{"formula": "unsupported (010) nanosheet comprising 6 cationic layers of m-HfO2 (P21/c)", "case": "2 NH3 adsorbed on each surface per 26 Å² cell", "xc": "r²SCAN+rVV10", "remark": "not checked against measurements", "average Bader charge per cation in cation layer 1 from each surface, both sides averaged [e]": 2.61, "average Bader charge per cation in cation layer 2 from each surface, both sides averaged [e]": 2.65, "average Bader charge per cation in cation layer 3 from each surface, both sides averaged [e]": 2.65}
{"formula": "unsupported (001) nanosheet comprising 6 cationic layers of m-Hf0.5Zr0.5O2 (P21/c)", "case": "alternating Hf/Zr layers, 1 × (3 O → 2 N) substitution per face per 27 Å² cell", "xc": "r²SCAN+rVV10", "remark": "not checked against measurements", "mean cation q_Bader (cation layer 1 from the higher-E_vac face) [e]": 2.49, "mean cation q_Bader (cation layer 2 from the higher-E_vac face) [e]": 2.52, "mean cation q_Bader (cation layer 3 from the higher-E_vac face) [e]": 2.66, "mean cation q_Bader (cation layer 4 from the higher-E_vac face) [e]": 2.67, "mean cation q_Bader (cation layer 5 from the higher-E_vac face) [e]": 2.57, "mean cation q_Bader (cation layer 6 from the higher-E_vac face) [e]": 2.47}
{"formula": "a free-standing (110) film of 8 cation layers cut from polar orthorhombic (Pca21) ZrO2", "case": "polar axis c, with 1 × (O added as a peroxide) on each face per 37 Å² cell", "xc": "r²SCAN+rVV10", "remark": "not checked against measurements", "average Bader charge per cation in cation layer 1 from each surface, both sides averaged [e]": 2.62, "average Bader charge per cation in cation layer 2 from each surface, both sides averaged [e]": 2.67, "average Bader charge per cation in cation layer 3 from each surface, both sides averaged [e]": 2.69, "average Bader charge per cation in cation layer 4 from each surface, both sides averaged [e]": 2.68}